Calculated properties

r2SCAN gives PtMo4Ta5 [P4/mmm] an interband imaginary permittivity ε″ at 0.5 eV of 109, an interband imaginary permittivity ε″ at 0.75 eV of 77, an interband imaginary permittivity ε″ at 1 eV of 51, an interband imaginary permittivity ε″ at 1.25 eV of 41, an interband imaginary permittivity ε″ at 1.5 eV of 33 and an interband imaginary permittivity ε″ at 2 eV of 25.

r2SCAN+rVV10 predicts that InYS3 [P2_1/m] has a mean atomic volume of 27.3 Å3/atom.

r2SCAN+rVV10 shifted to the HSE06 gap gives HgKSbBr6 [P312] a n(E ⊥ c) at 589 nm of 2.21 and a RI at 589 nm (along c) of 2.18.

r2SCAN predicts that Sr2Ca3Mg4 [P-3m1] has an unscreened intraband plasma energy of 4.09 eV, a lowest bare plasma energy over all polarisations of 3.97 eV, a ħω of the lowest plasmon of 9.13 eV, a −Re(ε)/Im(ε) at a wavelength of 633 nm of 1.0, an α_s (opaque sample) of 29 % and a VLT (10 nm film) of 49 %.